Within r2SCAN, the (101) surface of Co2B (space group I4/mcm) (ending in Co over B) is found to have an isotropic surface stress f (tensile positive) of 2.5 N/m. The (010) surface of Ba3Au4Ga4 (space group Immm) (ending in Ba3Au4Ga4 over Ba3Au4Ga4) was studied in r2SCAN, where its isotropic surface stress f (tensile positive) equals 0.5 N/m. A (001) slab of monoclinic Nb2Se (space group C2/m) (top layer Nb, then Se) was studied in r2SCAN, where its isotropic surface stress f (tensile positive) equals -0.9 N/m. A (0001) slab of hexagonal YHg2 (space group P6/mmm) (top layer a half layer of Hg, then Y) was studied in r2SCAN, where its isotropic surface stress f (tensile positive) equals 0.6 N/m. A (001) slab of orthorhombic YSc (space group Pmma) (top layer Y, then Sc) was studied in r2SCAN, where its isotropic surface stress f (tensile positive) equals 1.0 N/m. A (111) slab of cubic Cu3Si (space group Pm-3m) (top layer Cu3Si, then Cu3Si) was studied in r2SCAN, where its isotropic surface stress f (tensile positive) equals 3.7 N/m. A (110) slab of cubic Mn2FeSi (space group F-43m) (top layer Mn2FeSi, then Mn2FeSi) was studied in r2SCAN, where its isotropic surface stress f (tensile positive) equals 0.0 N/m. A (0001) slab of trigonal GaGeSb (space group P-3m1) (top layer Ga, then Sb) was studied in r2SCAN+rVV10, where its isotropic surface stress f (tensile positive) equals 0.3 N/m. Within r2SCAN+U, a (110) slab of tetragonal Mn2TiO4 (space group P4322) (top layer a half layer of Mn, then O) is found to have an isotropic surface stress f (tensile positive) of 0.3 N/m. Within r2SCAN+rVV10, the (110) surface of KBiP2S7 (space group P21/c) (ending in S over S) is found to have an isotropic surface stress f (tensile positive) of 0.1 N/m. Within r2SCAN, the (10-10) surface of YNiP (space group P63/mmc) (ending in 0.5 Y (out of 2 Y) over Ni (out of NiP), P (out of NiP), 1.5 Y (out of 2 Y) and NiP) is found to have an isotropic surface stress f (tensile positive) of -0.6 N/m. Within r2SCAN, a (100) slab of monoclinic Sr2Ca3Ag2 (space group C2/m) (top layer a half layer of Ca, then Ca and SrAg) is found to have an isotropic surface stress f (tensile positive) of 0.4 N/m. Within r2SCAN, a (21-1) slab of monoclinic Pd5Se (space group C2/m) (top layer Pd, then Pd3Se) is found to have an isotropic surface stress f (tensile positive) of 1.5 N/m. Within r2SCAN, the (110) surface of Bi2O2(SO4) (space group C2/c) (ending in Bi over Bi and 5 O) is found to have an isotropic surface stress f (tensile positive) of 0.2 N/m. The (100) surface of BaMg4Sn2 (space group P42/mnm) (ending in half a plane of Ba over Mg) was studied in r2SCAN, where its isotropic surface stress f (tensile positive) equals 0.0 N/m. A (100) slab of tetragonal SrTiO3 (top layer O, then SrTiO) was studied in r2SCAN, where its isotropic surface stress f (tensile positive) equals -0.2 N/m. A (101) slab of orthorhombic YNiGe (space group Pnma) (top layer Y2NiGe, then NiGe) was studied in r2SCAN, where its isotropic surface stress f (tensile positive) equals 1.2 N/m. Within r2SCAN, a (11-1) slab of monoclinic KBiO2 (space group C2/c) (top layer K, then O) is found to have an isotropic surface stress f (tensile positive) of 0.2 N/m. Within r2SCAN, a (110) slab of cubic HfSn (space group P213) (top layer Sn, then HfSn) is found to have an isotropic surface stress f (tensile positive) of 0.7 N/m. The (120) surface of Nb9VO25 (space group I-4) (ending in O over O, O and O) was studied in r2SCAN, where its isotropic surface stress f (tensile positive) equals 0.7 N/m. A (001) slab of orthorhombic Ca2MgNi2 (space group Immm) (top layer Ca, then MgNi2) was studied in r2SCAN, where its isotropic surface stress f (tensile positive) equals 1.2 N/m. Within r2SCAN, a (100) slab of arsenopyrite-type RuAsS (top layer S, then Ru) is found to have an isotropic surface stress f (tensile positive) of -1.2 N/m. Within r2SCAN, a (0001) slab of rhombohedral HoAu3Al7 (space group R-3c) (top layer a half layer of Ho, then 3 Al) is found to have an isotropic surface stress f (tensile positive) of 1.2 N/m. Within r2SCAN, a (0001) slab of hP16-WB3 (space group P63/mmc) (top layer a half layer of W, then 3 B) is found to have an isotropic surface stress f (tensile positive) of 0.7 N/m. Within r2SCAN, a (11-20) slab of trigonal Mg4CdS5 (space group P3m1) (top layer Mg4CdS5, then Mg4CdS5) is found to have an isotropic surface stress f (tensile positive) of 0.1 N/m. Within r2SCAN, a (110) slab of B2 LaZn (top layer LaZn, then LaZn) is found to have an isotropic surface stress f (tensile positive) of 1.5 N/m. A (210) slab of alpha-Y2TiO5 (top layer 4 O, then O) was studied in r2SCAN, where its isotropic surface stress f (tensile positive) equals 2.1 N/m. The (210) surface of ScC (space group Pnma) (ending in C over Sc) was studied in r2SCAN, where its isotropic surface stress f (tensile positive) equals 0.6 N/m. A (100) slab of orthorhombic Mn3Ta2S8 (space group Pbam) (top layer S, then Mn, S, S, Ta and S) was studied in r2SCAN, where its isotropic surface stress f (tensile positive) equals 0.0 N/m. Within r2SCAN, a (110) slab of tetragonal PdAuZn2 (space group P4/mmm) (top layer PdAuZn2, then PdAuZn2) is found to have an isotropic surface stress f (tensile positive) of 2.8 N/m. A (11-2) slab of monoclinic BaAu2Sb2 (space group P21/m) (top layer Au, then Sb) was studied in r2SCAN+rVV10, where its isotropic surface stress f (tensile positive) equals 0.7 N/m. The (01-12) surface of corundum-type Ti2O3 (space group R-3c) (ending in O over Ti) was studied in r2SCAN, where its isotropic surface stress f (tensile positive) equals 0.5 N/m.